DFT results

Formula  Symmetry  System  Functional  Remark  Result
HfZrO4  Pc  S on O's site, an ordered alloy, in its lowest form at each charge  DFT-HSE06  not checked against measurements  P_min (q = 0), lowest principal value of the elastic dipole tensor P_ij (P > 0 for expansion) 1.6 eV; intermediate eigenvalue of the elastic dipole tensor in charge state 0 (positive for lattice expansion) 14.0 eV; maximum eigenvalue of the elastic dipole tensor P_ij for q = 0 (positive = expansive) 22.1 eV
hydroxylated (-111) face of monoclinic-phase HfO2 with singly coordinated OH at 2.3 nm⁻² and bridging OH at 2.3 nm⁻²  -  band of the skeletal bend at C bonded to C and three F (mixed with the skeletal bend at C bonded to C and two O; antisymmetric C-F stretch of CF bonded to C and two F; the 2nd highest in wavenumber of 4 such; one mode per cell) at the reacting site after the step OH* + CF3COOH → O2CCF3* + H2O, 1.3 nm² cell  DFT-PBEsol  not checked against measurements; the product may have lower forms  integrated IR absorption intensity per cell, polarised along the surface normal 0.5 km/mol
stack of MoS2, MoS2 and WS2 (bottom to top) in AbA BaB CbC stacking  -  sites lettered from the bottom, anions in capitals, strained to a common lattice  r2SCAN+rVV10  not checked against measurements  cell parameter a 3.172 Å; in-plane strain ε_xx = ε_yy of the MoS2 layer 0.02 %; in-plane strain ε_xx = ε_yy of the WS2 layer -0.04 %; areal binding energy per interlayer interface 22.10 meV/Å^2; potential step ΔV (upper minus lower vacuum) 86.7 mV; 2D polarization P_z (+z upward, normal to the layers) 0.768 pC/m
an isolated pair of neutral Cl and Tl atoms  -  lowest electronic state found  scalar-relativistic r2SCAN  -  HOMO energy at 1.3 Å -4.12 eV; HOMO energy at 1.4 Å -4.27 eV; HOMO energy at 1.5 Å -4.48 eV; HOMO energy at 1.6 Å -4.73 eV; HOMO energy at 1.8 Å -5.34 eV; HOMO energy at 2 Å -5.96 eV
amorphous Al2O3 with a surface OH density of 7.2 nm⁻²  -  surface Al atom (bonded to 5 O, and to N of the adsorbate; 2.0 Å below the adsorbate-free surface's top heavy atom) beside intact adsorbed N2H4, coverage 0.90 per nm²  HSE06 ΔSCF on r2SCAN+rVV10 geometries  one small patch, and a learned potential made the glass; the surface is metastable, as it has a lower form; its calibration, in a metal, may not carry over  Al 2p3/2 BE (vs. E_vac of the adsorbate-free surface, one-point calibration to experiment) 79.81 eV
Ge-I  -  Va_{Ge}-Va_{Ge} associate, at the measured lattice, charge -1, spin 1/2, about Cs symmetry, nucleus: Ge with 4 Ge at 2.45 to 2.50 Å, 2.5 Å from the atom with the most spin, mean of 2 alike, the higher in isotropic coupling's size of 2 such  r2SCAN on HSE06 geometries  this charge is never the stable one; may be spin-contaminated  Voronoi atomic spin population ρ 0.050 electrons
fluorinated w-ZnO(10-10) (11.9 F/nm²)  -  reaction Zn* + 2 F* + Htfac(g) → Zn vacancy + ZnF(tfac)(g) + HF(g) (tfac = trifluoroacetylacetonate) at a top Zn atom (originally bonded to 4 F and 1 O), 1.34 nm² cell  HSE06-D3(BJ)//r2SCAN+rVV10  r2SCAN+rVV10 missed its lab check on which materials etch; the surface is metastable, as it has a lower form  overall reaction energy, normalized per atom removed 2.08 eV
a-In-Ga-O (cation ratio In:Ga = 2:1)  -  Ga atom (bonded to 5 O at 1.92 to 1.97 Å), defect-free, quenched sample 1  DFT-r2SCAN  such values missed their lab check; a learned potential made the glass  C_Q(⁷¹Ga) 21.2 MHz; quadrupolar asymmetry parameter η_Q 0.32
180° domain wall on (010) in polar orthorhombic (Pca21) ZrO2  -  with the tetragonal pattern kept and the polar layers in register, strained across the polar axis by +3% along a and 0% along b  r2SCAN+rVV10  -  Zr mean bond length (domain interior) 2.177 Å; avg. Zr bond length, DW region 2.199 Å; average bond distance around Zr in the transition state of domain-wall migration 2.265 Å
single Bi atom on free-standing ML 1H-MoS2 with a pair of nearest-neighbour vacant S columns  -  -  rev-vdW-DF2 on r2SCAN+rVV10 geometries  not checked against measurements  permeation barrier across the sheet, referenced to the landing site 3.64 eV
polar orthorhombic (Pca21) HfO2 with Y on 12.5% of the cation sites and Nb on 12.5% of the cation sites  -  stress-free, one quasi-random Hf24Y4Nb4O64 cell, uniform polarization reversal with the polar and spacer layers swapping roles  DFT (LDA)  not checked against measurements  total energy change on polarization reversal with the dopant configuration frozen -4.9 meV per formula unit; P_sp (half the switching charge along c) 56.1 μC/cm²
amorphous 4:2:3 indium-gallium-zinc oxide  -  In atom (neighbours O at 2.09, 2.14, 2.16, 2.16, 2.29 and 2.33 Å; nearest metal Zn at 2.99 Å), defect-free, quenched sample 3  DFT-r2SCAN  not checked against measurements; a learned potential made the glass  initial-state ΔBE(In 1s) vs. the In mean in the defect-free film -0.43 eV
anatase TiO2 co-doped with 2 Y substituting for Ti and 2 interstitial H per 8 formula units  -  lowest arrangement found, stress-free, space group P1, the ideal anatase cell's axes a ≤ b  PBEsol on r2SCAN+rVV10 geometries  not checked against measurements; the anatase cell is partly reconstructed  site-averaged aa component of the Ti Born effective charge tensor 6.53 e; mean Born charge of titanium in the b direction 5.14 e; average Born effective charge of Ti along the c axis 5.58 e; site-averaged aa component of the Y Born effective charge tensor 3.98 e; mean Born charge of yttrium in the b direction 4.18 e; average Born effective charge of Y along the c axis 3.86 e
initially bare bixbyite In2O3(111) surface at hydrogen coverage of 20.3 atoms nm⁻²  -  1.78 nm² cell  r2SCAN+rVV10  a rebuilt layer, which a real surface needn't reach; electrons probably enter the slab's conduction band, so it's sensitive to the cell and method; from a provisional projection  average H–O ICOHP of added H bonded to 1 O -9.29 eV; average H–O ICOBI of added H atoms coordinated to 1 O 0.77
dissociative (e,2e) reaction of gas-phase ZnI2 leading to neutral ZnI and the I⁺ ion  -  -  PBE0-D3(BJ)//ωB97X-D3(BJ)  not checked against measurements  thermodynamic threshold energy at 0 K 13.53 eV
OH/H-terminated Si(100)-(2×1) (one of each per dimer, all OH on the same side of the dimer row)  -  cell's unreacted O-H bonds (2, held in place) around the step O-H* + MoO2Cl2 → O-MoO2Cl* + HCl, 1.2 nm² cell  PBEsol Born charges  not checked against measurements; the product may have lower forms; rough, from few k-points  total IR intensity of their stretching modes after the reaction step (electric field normal to the surface) 26 km/mol
the reaction CuH* → Cu* + H* on Al-terminated θ-CuAl2(001)  -  -  harmonic transition-state theory on r2SCAN+rVV10//rev-vdW-DF2  the same calculation in rev-vdW-DF2 missed its lab check on barriers; the surface itself rearranges; a lower minimum than the products' lies just after the saddle  log10 k_b (s⁻¹ per site, unit coverages) at 300 °C 13.1
a vacancy of Al at the 180° domain wall on (21-30) in wurtzite AlN  -  an IDB* with a kink every 2½ cells, whose step moves those kinks, charge -3, one defect per 82 Å² of wall  PBEsol on r2SCAN+rVV10 geometries  not checked against measurements  domain-wall propagation barrier in the absence of the defect, at equal wall area 0.940 eV
an N vacancy in a stack of monoclinic HfO2(010) between TiN(001) electrodes  -  in the electrode's outer plane at interface 1, at a site bonded to 5 Ti, 9.4×10¹³ per cm²  LAK  one site in one model; only its sign was checked against measurements  electron Schottky barrier shift (positive if the effective work function rises) -0.07 eV
post-reaction complex for the gas-phase ligand metathesis InCl3 + Al(C2H5)3 → In(C2H5)Cl2 + Al(C2H5)2Cl  -  singlet  r2SCAN-D4//ωB97X-D3(BJ)  not checked against measurements  298 K enthalpy referenced to the isolated reactants -211.2 kJ mol⁻¹
amorphous 3:1:1 indium-gallium-zinc oxide  -  O atom (bonded to 4 In; 3.08 Å from the defect) at interstitial H (charge +1; as a hydroxyl; nearest metals In at 2.6 Å, In at 2.7 Å, Zn at 2.9 Å, In at 2.9 Å and In at 3.1 Å)  LAK on r2SCAN geometries  such values missed their lab check; a learned potential made the glass  C_Q (e²qQ/h) of ¹⁷O -2.63 MHz
gas-phase reaction Ir(acac)3 + HF → IrF(acac)2 + Hacac  -  acac: acetylacetonato  PBE0-D3(BJ)  -  magnitude of the imaginary vibrational frequency at the first-order saddle point 183 cm⁻¹; breaking F-H bond length in the transition state 0.988 Å; breaking Ir-O bond length in the transition state 2.753 Å; length of the incipient O-H bond at the first-order saddle point 1.385 Å; length of the incipient Ir-F bond at the first-order saddle point 2.540 Å
exchange reaction MoF6(g) + BCl3(g) → MoClF5(g) + BCl2F(g)  -  -  PBE0-D3(BJ)//ωB97X-D3(BJ)  not checked against measurements  enthalpy change at 298 K from the separated reactants to the singlet activated complex of step 1 of 2 68.6 kJ mol⁻¹
Se + Kr system (two neutral atoms in free space)  -  lowest electronic state found, the interaction energy over the bare nuclei's repulsion  scalar-relativistic r2SCAN  not checked against measurements  ratio of the interatomic potential to the unscreened nuclear Coulomb repulsion at 3.5 Å -9.43e-07